compound, symmetry, theory, computed min. direct gap [eV]
InGeS, No. 166, r²SCAN+rVV10, 0.64